Calculated properties

BaCu2Si (space group Pmmn), neutral Si interstitial, 32-atom cell, from the pure elements
functional: PBEsol
ΔE_f: 0.99 eV

triclinic Ca2TiPb3O10 (space group P-1, #2)
functional: HSE06
calculated E_gap: 1.93 eV